formula & case & functional & remark & result \\
\hline
interstitial B near the interface of HfO2/SiO2 on Si(001) (model 2) & 0.0 Å into the amorphous SiO2 from interface 3, the second interface of SiO2 with HfO2, bonded to 2 O at charge +3, bonded to 2 Hf + 1 O at charge -1 & HISS & one site in one model; a metastable level in HSE06; includes a wider rearrangement of the stack; not converged with the cell's size; its depth differs with its charge; the same calculation in HSE06 missed its lab check & +3/+2 trap level above the silicon valence band edge 0.08 eV \\
(V_N + 2H) defect near the interface of Si₃N₄ with the Si(001) substrate & 2.1 Å into the amorphous Si3N4 from interface 1 & HSE & one site in one model; a metastable level; this method missed its lab check & +1/0 trap level above the silicon valence band edge 0.53 eV \\
a Si vacancy near the interface of Al2O3 on Si(001) & 4.6 Å into the Si from interface 1, the upper (001) face of Si against Al2O3, at a site bonded to 4 Si & TASK & one site in one model; one charge is only metastable; a nearby site is lower; a lower state of another sort isn't counted; includes a wider rearrangement of the stack; not converged with the cell's size; the same calculation in HSE06 missed its lab check & +1/0 trap level above the silicon valence band edge -0.41 eV \\
(V_O + 2H) defect near the interface of HfO₂ with the Si(001) substrate & 6.5 Å into the amorphous HfO2 from interface 1, the upper (001) face of Si against HfO2 & r²SCAN & one site in one model; one charge is only metastable; the passivant doesn't stay bonded at the defect; an unsure charge correction; its depth differs with its charge; the same calculation in HSE06 missed its lab check & +4/+2 trap level above the silicon valence band edge -0.74 eV; +3/+2 trap level above the silicon valence band edge -1.79 eV \\
O vacancy with added 2 H near the interface of SiO2 on Si(001) (model 2) & 1.4 Å into the amorphous SiO2 from interface 1 & HSE & one site in one model; one charge is only metastable; the passivant doesn't stay bonded at the defect; this method missed its lab check & +2/0 trap level above the silicon valence band edge -1.30 eV; +1/0 trap level above the silicon valence band edge -3.22 eV \\
near-interface Si dangling-bond defect in Si₂N₂O/Si(001) (three Si neighbors) after substitution of N for the undercoordinated atom & 1.0 Å into the Si from interface 2 & TASK & one site in one model; one charge is only metastable; the same calculation in HSE06 missed its lab check & 0/-1 trap level above the silicon valence band edge 1.09 eV; -1/-2 trap level above the silicon valence band edge 1.27 eV \\
vacant O site near the interface of the Hf₀.₅Zr₀.₅O₂/SiO₂ stack on the (001) face of Si & 1.7 Å into the amorphous Hf0.5Zr0.5O2 from interface 2, the first interface of SiO2 with Hf0.5Zr0.5O2, at a site bonded to 3 Hf & TASK & one site in one model; a metastable level in HSE06; not converged with the cell's size; a lower structure may be missing; the same calculation in HSE06 missed its lab check & +2/+1 trap level above the silicon valence band edge 0.38 eV \\
interstitial Si near the interface of Si4O5N2 on Si(001) & 1.2 Å into the Si from interface 1, bonded to 1 N + 1 O + 1 Si at charge +2, bonded to 1 N + 3 Si at charge 0 & HSE & one site in one model; this method missed its lab check & +2/0 trap level above the silicon valence band edge 0.37 eV; depth of the (+2/0) transition level below the Si conduction band edge 0.76 eV; (+2/0) charge transition level above the a-Si₄O₅N₂ VBM 2.86 eV; trap level (+2/0) below E_C of a-Si₄O₅N₂ 3.14 eV \\